{"compound": "Si2WZr", "space_group": "Imm2, #44", "method": "HISS", "electronic density of states near the Fermi level (within about 0.2 eV) [states/eV per atom]": 0.310, "mean magnitude of the group velocity on the Fermi surface [10⁵ m/s]": 6.268}
{"compound": "NPdZr2", "space_group": "R3m, #160", "system": "in the unit cell of Ti2PdN", "method": "r2SCAN+rVV10", "electronic density of states near the Fermi level (within about 0.2 eV) [states/eV per atom]": 0.398, "mean magnitude of the group velocity on the Fermi surface [10⁵ m/s]": 4.301}
{"compound": "Cu2In", "space_group": "C2/c, #15", "system": "(010) biaxial strain, ε_∥ = +2.4%, ε_⊥ = 0", "method": "GGA-PBEsol", "electronic density of states near the Fermi level (within about 0.2 eV) [states/eV per atom]": 0.290, "strain energy [meV per atom]": 12.79, "direction-averaged in-plane stress σ_ip (positive for tension) [GPa]": 5.361}
{"compound": "HfPd", "space_group": "P2_1/m, #11", "method": "r²SCAN", "electronic density of states near the Fermi level (within about 0.2 eV) [states/eV per atom]": 0.571, "mean magnitude of the group velocity on the Fermi surface [10⁵ m/s]": 3.366, "orientationally averaged unscreened plasma frequency [eV]": 3.602, "product of resistivity and electron mean free path, averaged over directions [10⁻¹⁶ Ω m²]": 16.96}